Calculated properties

| crystal | space group | system | functional | remark | electron affinity χ [eV] |
|---|---|---|---|---|---|
| ordered Rb₀.₈K₀.₂I | I4/mmm | (110) surface, film thickness 14.5 Å | HSE06 hybrid DFT | - | 1.46 |
| Ag2PdF4 | - | (010) film, about 9 Å thick (on the ordered crystal's own axes) | r2SCAN-L | - | 4.63 |
| AlMoN₂ | P3m1 | (112̄0) surface, film thickness 6.0 Å | HSE06 hybrid DFT | - | 3.24 |
| MgSeO4 | I-4 | (100) surface, 10.8 Å film | vdW-DF3-opt1 | - | 5.17 |
| ScOBr | Pmmn | sheet, 3 layers | SCAN+rVV10 | - | 3.83 |
| VRbO₃ | Pbcm | (010) surface, film thickness 17.0 Å | BLYP | - | 2.95 |
| Mg2CdHgSe4 | Cm | (010) surface, 6.4 Å film | DFT-LDA | - | 4.31 |
| ordered Cd₀.₄Zn₀.₆S₀.₆Se₀.₄ | Imm2 | (100) surface, film thickness 6.0 Å | HSEsol+SOC | - | 3.65 |
| RhInF₆ | C2/m | atomically thin sheet, 2-layer stack | HSE12 | - | 4.74 |
| Sn2GeSi | I-42d | (110) surface, 8.6 Å film, hydrogen-capped | rev-vdW-DF2 | - | 3.68 |
| Sn2PtS6 | - | neutral Sn vacancy in a sheet, 27-atom cell | r2SCAN meta-GGA | - | 4.72 |
| SrS2O6 | - | Cl substituting for S in a sheet, 12.5% Cl | HSE06 hybrid DFT | doubtful | 4.33 |